DFT results

Within r2SCAN meta-GGA, Ba2Ge5N8 (Pmn21) is found to have a stiffness matrix element C11 of 273 GPa, a stiffness matrix element C12 of 65.3 GPa, a stiffness matrix element C13 of 67.3 GPa, a stiffness matrix element C22 of 215 GPa, a stiffness matrix element C23 of 106 GPa and a stiffness matrix element C33 of 236 GPa. MgGa2Te4 (I-4) was studied in r2SCAN+rVV10, where its stiffness matrix element C11 equals 46.2 GPa, its stiffness matrix element C12 equals 19.5 GPa, its stiffness matrix element C13 equals 27.7 GPa, its stiffness matrix element C33 equals 47.6 GPa, its stiffness matrix element C44 equals 26.2 GPa and its stiffness matrix element C66 equals 20.7 GPa. Sr5SnTe6 (C2/m) was studied in r2SCAN+rVV10, where its stiffness matrix element C44 equals 32.9 GPa, its stiffness matrix element C55 equals 32.9 GPa, its stiffness matrix element C66 equals 23.9 GPa, its stiffness matrix element C15 equals -12.6 GPa, its stiffness matrix element C25 equals 12.6 GPa and its stiffness matrix element C35 equals 0.0 GPa. La2Ni4SbAs3 (P-4m2) was studied in r2SCAN meta-GGA, where its stiffness matrix element C11 equals 173 GPa, its stiffness matrix element C12 equals 86.2 GPa, its stiffness matrix element C13 equals 90.2 GPa, its stiffness matrix element C33 equals 184 GPa, its stiffness matrix element C44 equals 59.0 GPa and its stiffness matrix element C66 equals 47.6 GPa. HfPd7Ge2 (I4/mmm) was studied in r2SCAN meta-GGA, where its stiffness matrix element C11 equals 235 GPa, its stiffness matrix element C12 equals 153 GPa, its stiffness matrix element C13 equals 127 GPa, its stiffness matrix element C33 equals 241 GPa, its stiffness matrix element C44 equals 63.1 GPa and its stiffness matrix element C66 equals 89.0 GPa. Within r2SCAN meta-GGA, FeNi6Au (P4/mmm) is found to have a stiffness matrix element C11 of 277 GPa, a stiffness matrix element C12 of 172 GPa, a stiffness matrix element C13 of 163 GPa, a stiffness matrix element C33 of 280 GPa, a stiffness matrix element C44 of 114 GPa and a stiffness matrix element C66 of 134 GPa. Within r2SCAN meta-GGA, Nd2O2(O2) (C2/m) is found to have a stiffness matrix element C46 of 12.1 GPa. ScZr2Co3 (P-3m1) was studied in r2SCAN meta-GGA, where its stiffness matrix element C11 equals 222 GPa, its stiffness matrix element C12 equals 78.0 GPa, its stiffness matrix element C13 equals 80.5 GPa, its stiffness matrix element C33 equals 219 GPa, its stiffness matrix element C44 equals 74.4 GPa and its stiffness matrix element C14 equals -4.5 GPa. Within r2SCAN meta-GGA, BaLaMg10 (Pmmm) is found to have a stiffness matrix element C44 of 17.7 GPa, a stiffness matrix element C55 of 26.6 GPa and a stiffness matrix element C66 of 27.8 GPa. Within r2SCAN+rVV10, C7H9N2NaO6 (P-1) is found to have a stiffness matrix element C24 of 3.5 GPa, a stiffness matrix element C25 of -0.9 GPa, a stiffness matrix element C26 of 3.7 GPa, a stiffness matrix element C34 of 11.8 GPa, a stiffness matrix element C35 of 0.6 GPa and a stiffness matrix element C36 of 2.8 GPa. Within r2SCAN meta-GGA, lithium thioantimonite (Li3SbS3) (Pna21) is found to have a stiffness matrix element C11 of 38.9 GPa, a stiffness matrix element C12 of 14.4 GPa, a stiffness matrix element C13 of 16.1 GPa, a stiffness matrix element C22 of 74.4 GPa, a stiffness matrix element C23 of 19.0 GPa and a stiffness matrix element C33 of 55.5 GPa. Within r2SCAN meta-GGA, LaYAl6 (P-6m2) is found to have a stiffness matrix element C11 of 101 GPa, a stiffness matrix element C12 of 49.3 GPa, a stiffness matrix element C13 of 42.4 GPa, a stiffness matrix element C33 of 158 GPa and a stiffness matrix element C44 of 69.9 GPa.